Crystal  Space group  System  Method  Result
Ag2CdGeO3Se  Cm  -  hybrid DFT (HSE06)  average volume per atom 17.3 Å³ per atom
vanadium telluride (VTe3)  Cmcm  2 GPa  r2SCAN+D3(BJ)  longest center-to-vertex distance in the V coordination polyhedron 2.885 angstrom; dilatation ΔV/V -4.119 %
rubidium technetium oxide (Rb3TcO4)  I-42m  +2% uniaxial strain parallel to [100]  hybrid DFT (HSE06)  cell parameter along the c axis 8.261 angstrom; calculated density 4.003 g/cm³; average nearest-neighbor distance 2.185 angstrom; minimum distance from Rb to its nearest neighbors 2.774 angstrom; longest center-to-vertex distance in the Rb coordination polyhedron 2.949 angstrom; avg. transverse strain εT -0.906 %
lead selenide (PbSe)  I-43m  -  DFT (r2SCAN)  median energy of optical transitions 4.859 eV